Computed values

Ge2ReO6 in P-31m, transition: Néel by HSE06 fit to orders → θCW (HSE06, fit to magnetic configurations) -124 K
ilmenite-type MnO3V in P-1, no. 2, transition: Néel by HSE06 fit to orders → θCW (HSE06, fit to magnetic configurations) -145 K; vs expt.: Curie-Weiss temperature -430 K (ilmenite type (MnO3V I), Curie-Weiss fit above 100 K, sample not entirely pure)